Simulation summary

When the reaction CO* → C* + O* on Rh(111) is calculated with rev-vdW-DF2, the C–O distance in the transition state, breaking bond is 1.86 angstrom, the absolute value of the transition-state imaginary frequency, frozen slab is 464 1/cm, the net adsorbate charge at the transition state from Bader analysis is -0.86 e and the ZPE difference between transition state and initial state is -0.06 eV.

We ran rev-vdW-DF2 on the reaction CH3C(CH)NC(CH3)(O)O* → CH3C(CH)NC(CH3)O* + O* on Cu(111) and found that its C–O distance in the transition state, breaking bond is 1.75 angstrom, its absolute value of the transition-state imaginary frequency, frozen slab is 412 1/cm, its net adsorbate charge at the transition state from Bader analysis is -1.68 e and its ZPE difference between transition state and initial state is -0.03 eV.